Computed values

According to r2SCAN+rVV10, CsNd3Te4 in P6_3/mmc has a crystallographic density Dx of 6.20 g/cm3, a formation energy ΔEcp relative to the most competing phases of 0 meV atom⁻¹ and a DOS(EF) of 0.42 per eV per atom. At the r2SCAN+U level, CuTi11O24 in C222 shows a mean atomic volume of 11.4 Å³/atom.